Calculated properties

According to r²SCAN on r²SCAN+rVV10 geometries, a surface Cu atom (bonded to H and 8 Cu; level with the adsorbate-free surface's top heavy atom; one of 3 alike) beside the adsorbed product of the step N2H4 → NHNH2* + H* (N2H4 dissociates at a bond to H) on clean (100) surface of copper (coverage 0.99 per nm²) (remark: the product may have lower forms) has a ground-state partial charge on Cu from Bader analysis of 0.07 e, a final-state partial charge on Cu from Bader analysis, including the charge of the core hole of 0.54 e and a spread of initial-state Cu 2p3/2 binding-energy shifts over like sites (maximum minus minimum) of 0.10 eV. At the r²SCAN level, Si-Sn co-doped m-ZrO2 (P21/c), 3.12 cat% Si and 3.12 cat% Sn (stress-free, one quasi-random Zr30SiSnO64 cell) (remark: not checked against measurements) shows a pseudocubic lattice parameter, shortest axis of 5.171 Å, an intermediate pseudo-cubic cell parameter of 5.176 Å and a largest pseudocubic lattice parameter of 5.371 Å. According to DD-r²SCAN, the Sn(Ga)-F(i) complex in InGaZnO4 (indium gallium zinc oxide) (P2/m, #10) (with its cations ordered, net spin 1 μB at charge +1 and 0 μB at charge 0) (remark: one vibration describes it poorly; from an extrapolated curve; such values missed their lab check) has an electron–phonon coupling strength (Huang–Rhys factor) in charge state +1, from the geometry of charge state 0 of 57. At the HSE06 level, N on C's site near the interface of SiO2 on the polar faces of 4H-SiC (1.5 Å into the 4H-SiC from interface 1, the Si face, (0001), of 4H-SiC against SiO2, at a site bonded to 4 Si) (remark: one site in one model; this method missed its lab check) shows a Fermi contact coupling of 29Si at the atom carrying the most spin, charge state 0 of -1064.1 MHz. According to HSE06, the point defect As(O) in m-zirconium(IV) oxide (on the O site with 4 Zr neighbours at a mean 2.21 Å, net spin 0 μB at charge +5 and 1 μB at charge +4, in a metastable form at charge +5) (remark: it has rearranged away from the named sites; one charge is never the lowest (negative U); an unsure charge correction; the carrier changes its orbital on the way; one vibration describes it poorly; such barriers missed their lab check, and real ones can be far lower) has a nonradiative electron capture barrier in the Marcus approximation, charge state +5 before capture of 0.21 eV. At the RPBE on rescaled rev-vdW-DF2 geometries level, outward diffusion of Cl at the Al-terminated θ-CuAl2(001) surface (1.4 Cl atoms/nm², from its most stable site 2.15 to 5 Å deep to that up to 2.15 Å deep) (remark: not checked against measurements; metastable, as a structure with a displaced host atom lies lower) shows an overall ΔE‡ (no ZPE correction) of 0.63 eV. At the PBEsol on r²SCAN+rVV10 geometries level, La_Zr–V_O complex at the 180° (010) domain wall in orthorhombic Pca2_1 ZrO2 (with the tetragonal pattern kept and the polar layers in register, charge +1, defect at (0, 0, 0) and (0.25, -0.25, -0.25) of the non-polar parent's cell, 3-fold O site, one defect per 54 Å² of wall, wall moving with oxygen staying in its cation tetrahedron) (remark: not checked against measurements) shows an energy barrier for moving the defect-free domain wall over the same wall area of 0.098 eV. At the HSE06-D3(BJ)//r²SCAN+rVV10 level, a neutral Be atom on Ga's site in bare (111)B face of GaAs reconstructed with 2×2 periodicity (1.66 nm² cell) (remark: r2SCAN+rVV10 missed its lab check) shows an energy change on moving the atom from the sixth layer to the second layer of -0.04 eV and a ΔE_seg (L6 → L4), <0 favourable of 0.06 eV. According to LC-ωPBE-D3(BJ)/SMD//B3LYP-D4, germanium–oxygen bond rupture by H2O2 in water, with the oxygen–oxygen bond preserved, for the GeF3–OSi(OH)3 cluster representing germanium silicate (3 further explicit waters, etchant at 1 mol/L, associative path) (remark: this method missed its lab check) has a relative Gibbs energy of the pre-reactive complex (25 °C, separated reactants as zero) of 20.1 kJ mol⁻¹, a ΔG of the first intermediate (adduct) vs. separated reactants at 25 °C of -19.3 kJ mol⁻¹, a G(TS2) − ΣG(isolated reactants) for the Ge–O bond-forming step at 25 °C of -3.6 kJ mol⁻¹, a Gibbs free energy of the second intermediate (adduct) relative to the separated reactants at 25 °C of -27.1 kJ mol⁻¹, a Gibbs free energy of TS3 (2 H transfers) relative to the separated reactants at 25 °C of -5.6 kJ mol⁻¹ and a relative Gibbs energy of intermediate 3 (adduct, 25 °C, separated reactants = 0) of -15.2 kJ mol⁻¹. At the DD-r²SCAN level, the point defect Cd(Sn) in cassiterite (tin(IV) oxide) (net spin 2 μB at charge 0 and 1 μB at charge -1) (remark: such barriers missed their lab check, and real ones can be far lower) shows a nonradiative electron capture barrier in the Marcus approximation, charge state 0 before capture of 1.57 eV, a hole capture barrier Eb (classical, CCD, initial charge state q = -1) of 0.27 eV and a Marcus hole-capture barrier, q = -1 of 0.23 eV. At the r²SCAN level, an O atom (bonded to 3 In and 1 Zn; 3.23 Å from the defect) at interstitial H (charge +1; as a hydroxyl; nearest metals Zn at 2.2 Å, Zn at 2.5 Å, In at 2.6 Å, In at 2.6 Å and In at 2.8 Å) in amorphous oxide of In and Zn in the atomic ratio 1:2 (remark: not checked against measurements; a learned potential made the glass; without the cell's charged background, about 0.2 eV higher per unit of positive charge; with the core hole its sign may differ) shows an initial-state oxygen 1s core-electron binding energy minus its mean value in the film without defects of -0.11 eV and an initial-state ΔBE(O 1s) vs. the same atom without the defect of 0.26 eV. According to r²SCAN+rVV10, the etch step Cl2(g) → Cl (on 1 O and 1 Ti) + Cl (on 1 Ti), with the surface's Ti-O parted (Cl2 breaking its Cl-Cl bond) on clean anatase TiO2(001) (1.28 nm² cell) (remark: the surface is metastable, as it has a lower form) has a difference in zero-point vibrational energy between the product and the separated reactants of 0.04 eV. According to rev-vdW-DF2//r²SCAN+rVV10, the reaction SiH4(g) → SiH3* + H* (dissociative adsorption) at two atoms of one trimer (bare As and bare As) on clean GaAs(111)B-2×2 (1.66 nm² cell) (remark: not checked against measurements; other bonds change too) has a product energy referenced to the separated reactants of 1.22 eV. At the ωB97X-D3(BJ) level, the protolysis reaction HfF4(g) + (CH3)2NNH2(g) → Hf(CH3N(CH3)NH)F3(g) + HF(g) shows a Hf–F bond distance (reacting bond, first reactant) of 1.90 Å, a Mayer bond order of the reacting Hf-F bond in the first reactant of 0.98, a q_Hirshfeld(Hf) in the first reactant of 1.07 e, a R_H–N (reacting bond in reactant 2) of 1.01 Å and a H–N Mayer bond order in the second reactant (reacting bond) of 0.99. At the HSE06 on r²SCAN geometries level, 1.4×10²¹ cm⁻³ C-doped GaAlAs2 (P-4m2 host, Al-site dopant fraction 12.5%) (ordered alloy, periodic array of neutral dopants, at the undoped r2SCAN lattice, no spin-orbit coupling) (remark: not checked against measurements) shows an energy of the Γ valley above the CBM (undoped) of 0.049 eV, an Ec(0.94 of Γ→M) − E_CBM in the undoped host of 0.254 eV and a variation with doping of Ec − E_CBM for the valley at 0.94 of the way from Γ to M of 0.064 eV. According to r²SCAN ΔSCF on r²SCAN+rVV10 geometries, an O atom (bonded to C, and to Ti of the surface) of intact adsorbed HCHO on bare TiN(100) (coverage 0.86 per nm²) (remark: not checked against measurements) has a BE(O 1s) + Φ(adsorbate-free surface) − BE(O 1s, O bonded to C in HCHO gas) of -6.19 eV, an O 1s BE shift, initial-state part (adsorbate-free surface WF added, reference: O bonded to C in gas-phase HCHO) of -1.83 eV and an electronic relaxation part of the work-function-corrected oxygen 1s XPS shift vs. O attached to C in HCHO vapour (Φ of the adsorbate-free surface added) of -4.36 eV. At the HSE06 ΔSCF level, a Si atom (bonded to 3 O at 1.61 to 1.65 Å and 1 Si at 2.43 Å; 1.3 Å from the defect's centre; 5.3 Å into the amorphous SiO2 from the other interface) at an O vacancy (charge 0; 5.2 Å into the amorphous SiO2 from the interface) in a stack of SiO2 on Si3N4 (remark: atoms' shifts narrowly missed their lab check; one small model of the interface; the frozen core made Si's shifts 12% too large in test molecules) shows a Si 2p core-level shift relative to the same atom in the defect-free structure of -0.57 eV. According to CCSD(T)//ωB97X-D3(BJ), the gas-phase protolysis WCl5F + HF → WCl4F2 + HCl (remark: the same calculation in ωB97M-V missed its lab check on activation energies; its basis overbinds saddles with such heavy atoms, so the barrier is probably too low) has an activation enthalpy ΔH‡ at 298 K for the singlet pathway from isolated reactants of 78.4 kJ mol⁻¹. According to optB88-vdW//rev-vdW-DF2, SiClI2* → SiI2* + Cl* on the Ni/Si-terminated NiSi(010) surface (lattice parameters b < a < c) (remark: not checked against measurements) has an energy change of the surface reaction, each species adsorbed on its own of -0.75 eV. According to LAK on r²SCAN geometries, an H atom (neighbours Ga at 1.61 Å (which has 3 O), In at 2.00 Å (5 O); nearest O at 2.59 and 2.68 Å) at an O vacancy holding one H (charge +1; as H on metal; the missing O was bonded to 1 In and 2 Ga; nearest metals Ga at 1.9 Å, In at 2.1 Å, Ga at 2.4 Å, Zn at 2.8 Å and In at 3.6 Å) in a-InGaZnO (In:Ga:Zn = 1:2:1) (remark: such values missed their lab check, which had only other elements; a learned potential made the glass) has a nuclear quadrupole coupling constant C_Q of ²H of 0.078 MHz and an asymmetry ηQ of the quadrupole coupling tensor of 0.32. According to r²SCAN+rVV10//rev-vdW-DF2, the reaction Mo((CH3)3CN)2(N(CH3)2)2(g) + Si2H6(g) → MoSi2(s) + 2 (CH3)3CNH2(g) + 2 CH3NCH2(g) + 2 H2(g) (remark: this method missed its lab check, putting depositions too far uphill) has a ΔEel for the reaction of -1.12 eV, a ΔG_rxn (200 °C, each gas at 1 bar) of -3.61 eV, a ΔG_rxn (300 °C, each gas at 1 bar) of -4.12 eV and a ΔG_rxn (400 °C, each gas at 1 bar) of -4.62 eV. At the rev-vdW-DF2 level, a bilayer of α-In2Se3-type In2S3, upper layer fourfold side up and lower layer fourfold side down, sliding from AbBcA BaCcB to AbBcA CbAaC stacking (at -2% biaxial strain, sites lettered from the bottom, anions in capitals) (remark: the same calculation in r2SCAN+rVV10 missed its lab check; a layer's own planes slip at some shifts, so it may keep its form only by symmetry) shows a domain wall width w_shear (FK model) of 3.50 nm. According to r²SCAN+rVV10, pyridine adsorbed on bare InAs(110) (coverage 0.64 per nm², intact) (remark: this method missed its lab check) has an adsorption energy (negative if bound) of -1.25 eV. According to r²SCAN+rVV10, the reaction In-O + NH3 → In-NH2 + H-O of one molecule with one In-O bond in In2O3 with an amorphous structure (at one 2.21 Å bond picked for a low transition state, with the attacked In bonded to 5 O, and the leaving O to 4 In at angles of 86°, 94° and 146° to the bond) (remark: this method missed its lab check on reaction energies; a learned potential made the glass; other bonds change too; the search is unsure in glasses with a metal; counted from a lower form of the glass) has a ΔG_rxn (25 °C, each gas at 1 bar) of 1.14 eV, a ΔG_rxn (400 °C, each gas at 1 bar) of 1.82 eV and a ΔG_rxn (900 °C, each gas at 1 bar) of 2.69 eV.